First-principles data

Crystal; Space group; Theory; Largest atomic moment [μB]; Magnetisation [T]; Lead of parallel spins over the best other order [meV per magnetic atom]
K2RhO2; Immm; HSE06; 0.60; 0.14; 3